Calculated properties

Ba2Ag3ZnAl4 [P-4m2] by DFT (r2SCAN) => Zn NQCC (absolute value) 3.22 MHz, highest Zn NQR frequency 0.966 MHz